{"compound": "OH/H-terminated Si(100)-(2×1) (one of each per dimer, all OH on the same side of the row) after replacement of 0.8 OH per nm² by F", "system": "recoil ejection of F from the surface, F bonded to 1 surface Si atom and 0.59 Å lower than the highest atom, initial velocity along the outward normal, 1.18 nm² supercell, T = 0 K", "method": "r2SCAN meta-GGA", "remark": "this method missed its lab check on differences between elements' cohesive energies", "frozen-atom removal energy (to take neutral F far away with every atom frozen) [eV]": 5.84}